First-principles data

amorphous InGaZnO4 with 6.9 OH per nm², band of the rock of CH3 bonded to C (mixed with the twist of CH2 bonded to C and Zn; the higher in wavenumber of 2 such; one mode per cell) at the reacting site after the step O-H* + ZnEt2 → O-ZnEt* + C2H6, 1.2 nm² cell; rev-vdW-DF2 (remark: such values missed their lab check in r2SCAN+rVV10; one small patch, and a learned potential made the glass; the product may have lower forms); harmonic vibrational wavenumber ν̃ 1214 cm⁻¹
α-cristobalite SiO2(101) surface with 4.9 single silanol groups per nm², loss peak (mostly the antisymmetric Si-O stretch of O bonded to two Si) in the infrared difference spectrum (after less before, reacting groups only, field normal to the surface, 20 cm-1 line width) of the step O-SiMe3* + SiCl4 → O-SiCl3* + SiMe3Cl (earlier: SiMe3(NMe2) binds at O-H and loses NMe2 as HNMe2), 1.6 nm² cell; r²SCAN+rVV10 (remark: such values missed their lab check in r2SCAN+rVV10; the product may have lower forms); harmonic vibrational wavenumber ν̃ 1085 cm⁻¹
wurtzite GaN [P63mc], Cd on Ga's site next to interstitial F, charge -1, C1 but nearly Cs symmetry, local vibrational mode: the 4th highest of 8, mostly of atoms other than the defect's F, in a phonon gap; DFT (r2SCAN) (remark: its lab check passed, but had no case like this); ω_harm 510 cm⁻¹; mode wavenumber in the harmonic approximation (one N 2.42 Å from the defect's F labelled as ¹⁵N rather than ¹⁴N) 498 cm⁻¹
germanium (Ge), Ga_Ge-C_Ge associate, at the measured lattice, charge -1, C3v symmetry, local vibrational mode: the highest of 2, 2-fold degenerate; hybrid DFT (HSE06); harmonic vibrational frequency (64-site supercell, single k-point) 555 cm⁻¹
β-Si3N4(0001) with NH2 and NH coverages of 6.0 and 6.0 nm⁻², band of the wag of NH2 bonded to Hf (mixed with the torsion of NH2 bonded to Hf; one mode per cell) at the reacting site after the step N-HfCl2(NH2)* + NH3 → N-HfCl(NH2)2* + HCl (earlier: HfCl4 binds at N-H and loses Cl as HCl, then NH3 replaces the grafted group's Cl with NH2, releasing HCl), 1.5 nm² cell; rev-vdW-DF2 (remark: such values missed their lab check in r2SCAN+rVV10; the product may have lower forms; less sure, as it couples to atoms that were held); harmonic vibrational wavenumber ν̃ 471 cm⁻¹
bare molybdenum (110) substrate, loss peak (mostly the umbrella of CH3 bonded to C; the higher in wavenumber of 2 such) in the infrared difference spectrum (after less before, reacting groups only, field normal to the surface, 20 cm-1 line width) of the step Et* + H* → C2H6 (earlier: C2H6 dissociates at a bond to H), 1.1 nm² cell; r²SCAN+rVV10 (remark: such values missed their lab check in r2SCAN+rVV10; the product may have lower forms); harmonic vibrational wavenumber ν̃ 1570 cm⁻¹
4H-SiC(0001), with one OH on each top Si atom, loss peak (mostly the O-H stretch of hydrogen-bonded OH bonded to Si) in the infrared difference spectrum (after less before, reacting groups only, field normal to the surface, 20 cm-1 line width) of the step O-H* + Hf(NMe2)4 → O-Hf(NMe2)3* + HNMe2, 1.0 nm² cell; r²SCAN+rVV10 (remark: an idealized termination; the product may have lower forms); harmonic vibrational wavenumber ν̃ 3641 cm⁻¹
hydroxyl-covered α-Al2O3(1-102) with terminal OH at 4.1/nm² and bridge-bonded OH at 4.1/nm², band of the antisymmetric C-H stretch of CH3 bonded to Si (6 modes per cell) at the reacting site after the step O-H* + SiMe3(NMe2) → O-SiMe3* + HNMe2, 1.2 nm² cell; rev-vdW-DF2 (remark: such values missed their lab check in r2SCAN+rVV10; the product may have lower forms); intensity-weighted mean harmonic frequency 2996 cm⁻¹